Formula, Symmetry, System, Theory, Remark, Result
"a single Cu adatom at an A step (with a square microfacet), with Mg in every second site of its edge, of Cu(111)", -, -, DFT-PBEsol, "the same calculation in r2SCAN+rVV10 missed its lab check on barriers; the adatom is metastable, as it's lower once it enters or rearranges the surface; the added element's arrangement is assumed", "upper-terrace diffusion barrier (hopping) 0.078 eV; energy barrier for hops parallel to the step, at its lower edge 0.405 eV; E_hop for descent over the step (from the upper edge) 0.692 eV; EES (hopping), descent saddle relative to terrace saddle 0.431 eV; downhill exchange barrier at the step, from the upper edge 0.297 eV; ΔEES for the exchange mechanism, ETS(descent) − ETS(terrace) 0.036 eV"
"methylated amorphous SiO2 as a model for SiOCH, with 2.8 Si–CH3 nm⁻² and 1.4 OH nm⁻²", -, "reaction Mo(cht)(CO)3 → Mo(cht)(CO)2* + CO (Mo(cht)(CO)3 = tricarbonyl(cycloheptatriene)molybdenum), 1.45 nm² cell", r2SCAN+rVV10, this method missed its lab check on barriers; one patch of a glass that a learned potential made; the slab may have a lower form, barrier height measured from the adsorbed state 1.74 eV; ΔETS (vs. separated reactants) 0.92 eV
one gold atom on free-standing monolayer 1H-MoTe2 with one molybdenum vacancy, -, -, HSE06+rVV10 on r2SCAN+rVV10 geometries, not checked against measurements; leaving the opening costs more, energy barrier for passing through the monolayer from its lowest-energy site 2.80 eV
PdSi, Pnma, Si on Pd's site, RPBE + dilute-defect thermodynamics, not checked against measurements, effective defect formation energy in the stoichiometric compound at low temperature 1.19 eV
clean C54-TiSi2(001), -, "N atom (bonded to 2 C and Si, and to Ti of the surface) of intact adsorbed SiMe3(NMe2), coverage 0.64 per nm²", RPBE ΔSCF on r2SCAN+rVV10 geometries, "not checked against measurements; the thin slab distorts; the surface is metastable, as it has a lower form; a bond of the surface opens", N 1s core-level shift vs. N bound to 2 C and Si in gas-phase DMATMS after adding the work function of the adsorbate-free surface -0.17 eV
non-crystalline TiO2 with 4.1 surface OH groups per square nanometer, -, "tetrakis(dimethylamido)hafnium adsorbed on a full inhibitor layer of ethanol (bound by EtOH + OH* → C2H5O* + H2O; 4.1 per nm²), 1.46 nm² cell", optB88-vdW//r2SCAN+rVV10, not checked against measurements; one patch of a glass that a learned potential made, "adsorption energy for molecular (undissociated) adsorption, negative if favorable -1.81 eV"
gas-phase dissociative electron attachment e⁻ + InHMe2 → InHMe + CH3⁻, -, -, CCSD(T)//ωB97X-D3(BJ), not checked against measurements, "Eth (thermochemical, 0 K) 2.68 eV"
bare α-Al2O3(0001), -, "ordered monolayer of the alcohol C12H26O (R-OH → RO* + H*, R = dodecyl, H* on a surface anion), 5.11 molecules per nm², 1 per cell", rev-vdW-DF2, this kind of calculation missed its lab check; such tilts were far too large, chain tilt θt away from the perpendicular to the surface 32 degrees
amorphous indium gallium zinc oxide with an atomic ratio of In:Ga:Zn = 10:1:1, -, "O atom (bonded to 4 In; 2.90 Å from the defect) at interstitial H (charge -1; as a hydroxyl; nearest metals In at 2.5 Å, In at 2.8 Å, In at 2.8 Å, Ga at 2.8 Å and Zn at 2.9 Å)", DFT (r2SCAN), "such values missed their lab check; a learned potential made the glass; it may ionize in a larger cell; metals trap two of the electrons, and in HSE06 such forms are almost never as stable as charge +1; includes a lasting rearrangement of the glass", C_Q(¹⁷O) -2.68 MHz; asymmetry parameter η of the electric field gradient tensor 0.51
the reaction Ir(MeCp)(chd)* → Ir(MeCp)* + chd* on Ir(111), -, "chd: 1,3-cyclohexadiene", harmonic transition-state theory on optB88-vdW//rev-vdW-DF2, "the same calculation in rev-vdW-DF2 missed its lab check on barriers; the path may rise further; only an estimate, as no saddle converged", "log10(kf/s⁻¹) at 200 °C -0.4; log10(kf/s⁻¹) at 300 °C 2.1; log10(kf/s⁻¹) at 400 °C 3.9; log₁₀(k_−1/s⁻¹), reverse step, per site with θ = 1 for each reacting adsorbate, T = 300 °C -24.3; log₁₀ of the surface reaction probability per collision from the gas phase at 300 °C -5.3"
otherwise clean (001) surface of GaAs in the β2(2×4) structure, -, "reaction H2(g) + Cl* → H* + HCl(g) (exchange with a surface group; the molecule's H atom bonds to the surface group's Cl atom, and the rest of the molecule stays on the surface) at a surface Ga atom at the trench's edge, a neighbouring As bears H, 2.55 nm² cell", transition-state theory on RPBE//r2SCAN+rVV10, not checked against measurements, "base-10 logarithm of the per-site rate (s⁻¹, per free site) of barrier crossing from the gas at 1 Torr and 400 °C -9.8; base-10 logarithm of the per-site rate (s⁻¹, per free site) of barrier crossing from the gas at 1 Torr and 550 °C -7.3; base-10 logarithm of the per-site rate (s⁻¹, per free site) of barrier crossing from the gas at 1 Torr and 700 °C -5.6"
Σ57 (227)[1-10] symmetric tilt grain boundary in bcc W, -, -, PBEsol + SOC + Landauer transport, the same calculation in r2SCAN missed its lab check, ASR (area-specific resistance) 1.65 fΩ m²; mean reflection coefficient for electrons 57.1 %; Landauer conductance per unit area 0.3452 ×10¹⁵ S/m²
wet-etch step in which aqueous H2PO4⁻ breaks the Si-O bond of the SiO2 cluster model Si(OSiH3)2F-OSiH3, -, "3 further explicit waters, etchant at 1 mol/L, associative path", LC-ωPBE-D3(BJ)/SMD//B3LYP-D4, this method missed its lab check, activation free energy at 25 °C (largest rise from the reactants or any earlier minimum) 35.5 kJ mol⁻¹; log10 of the per-bond transition state theory rate in s⁻¹ at 25 °C in 1 M etchant 6.6
monoclinic ZrO2, P21/c, "C on O's site, charge +1, spin 1/2, on the O site with 3 Zr at a mean 2.09 Å, about C1 symmetry, nucleus: O with 4 Zr at 2.16 to 2.29 Å, 2.65 Å from the atom with the most spin", r2SCAN on HSE06 geometries, this charge is never the stable one, ¹⁷O quadrupole coupling constant -1.07 MHz; local spin population from Voronoi analysis 0.027 electrons
amorphous In-Zn oxide (In:Zn = 2:1), -, "O atom (neighbours In at 2.05 Å (which has 4 O), In at 2.07 Å (4 O), In at 2.14 Å (6 O); 2.45 Å from the defect) at an O vacancy holding one H (charge +1; as H on metal; the missing O was bonded to 2 In and 2 Zn; nearest metals In at 2.1 Å, Zn at 2.2 Å, Zn at 2.6 Å, In at 2.6 Å and Zn at 3.3 Å)", HSE06 ΔSCF on r2SCAN geometries, "not checked against measurements; a learned potential made the glass; without the cell's charged background, about 0.2 eV higher per unit of positive charge", O 1s binding energy relative to the average for oxygen in the defect-free film 0.35 eV
amorphous In-Ga-Zn oxide (In:Ga:Zn = 1:3:2), -, "Ga atom (bonded to 5 O; 3.14 Å from the defect) at interstitial H (charge +1; as a hydroxyl; nearest metals Zn at 2.4 Å, In at 2.5 Å, In at 2.8 Å, Ga at 2.9 Å and Zn at 2.9 Å)", LAK on r2SCAN geometries, "such values missed their lab check; a learned potential made the glass; the sign means little, as η is near 1", ⁷¹Ga NMR quadrupolar coupling parameter C_Q -19.4 MHz
otherwise H-covered 2×1 Ge(001) under an in-plane strain of −1.5%, -, "reaction Cl* + H* → HCl(g) (recombinative desorption; both atoms leave one Ge atom) with both atoms from the first of two neighbouring top atoms that aren't dimerised (GeH-Cl and GeH-H), 2.48 nm² cell", transition-state theory on RPBE//r2SCAN+rVV10, r2SCAN+rVV10 missed its lab check on barriers, log10 k (k in s⁻¹) at 300 °C 0.4; log10 k (k in s⁻¹) at 400 °C 2.4; log10 k (k in s⁻¹) at 500 °C 3.9
electron-impact ion-pair formation from gas-phase B(OH2) giving H2O⁺ + B⁻, -, -, CCSD(T)//ωB97X-D3(BJ), not checked against measurements; the neutral has a lower form, "Eth (thermochemical, 0 K) 12.42 eV"
ordered Sc0.125Al0.875N, Cm, "Cr_i defect, an ordered alloy", r2SCAN with HSE06 band edges, a lower state may be missing; less sure for a partly filled d or f shell; a charge may not be stable; an unsure finite-size correction; the carriers may be the host's own; the host's gap may be too narrow, (4+/3+) charge transition level above the VBM 0.09 eV; (4+/3+) charge transition level below the CBM 5.25 eV
the gas-phase ligand exchange RuCl2(CO)3 + Si2H6 → RuHCl(CO)3 + SiH3SiH2Cl, -, -, ωB97M-V//ωB97X-D3(BJ), -, Eckart κ(T) for the highest transition state at T = 100 °C 1; Eckart κ(T) for the highest transition state at T = 200 °C 1; Eckart κ(T) for the highest transition state at T = 300 °C 1; Eckart κ(T) for the highest transition state at T = 400 °C 1
near-interface O vacancy with incorporated H in the Al2O3/Si(001) stack, -, "0.2 Å into the amorphous Al2O3 from interface 1, the upper (001) face of Si against Al2O3", hybrid DFT (HSE06), one site in one model, "net spin magnetic moment in charge state 0 1 Bohr magnetons; shortest bond length of the H atom, to Si, charge state 0 1.514 Å; intrinsic atomic orbital charge, H atom, q = 0 -0.16 e; maximum on-site spin moment from Hirshfeld partitioning, on Si, charge state 0 0.52 Bohr magnetons"
aqueous species In(OH)2(H2O)4⁺, -, "octahedral, singlet", B3LYP-D4/C-PCM with no outer waters, -, In–OH distance 2.051 Å; shortest In–O(aqua) bond length 2.307 Å; max. indium–water bond length r(In–Ow) 2.321 Å
freestanding (101)-oriented tetragonal HfO2 (P42/nmc) thin film with a thickness of 5 cation layers, -, "indexed on a 3.6 × 3.6 × 5.2 Å cell, with 4 × (O added as a peroxide) on each face per 45 Å² cell", one-shot HSE06 on r2SCAN+rVV10 orbitals and geometries, "not checked against measurements; the film left that phase as it relaxed, and what it became depends on the search; the k-mesh can miss a band edge", IE (higher-E_vac face) 8.40 eV; depth of the valence band maximum below the lower of the two surface vacuum levels 8.26 eV; EEA on the high-vacuum-level side of the film 3.30 eV; electron affinity of the surface with the lower vacuum level 3.17 eV; calculated energy gap (counting any surface states) 5.1 eV
"tetragonal P42/nmc phase of ZrO2 in which strontium replaces 6.25% of the cations, filling consecutive cation planes normal to the polar phase's b axis one at a time, and 3.12% of the oxygen atoms are removed for charge balance", -, "stress-free, Zr30Sr2O62 cell", hybrid DFT (HSE06), not checked against measurements, calculated energy gap (counting any defect levels) 5.3 eV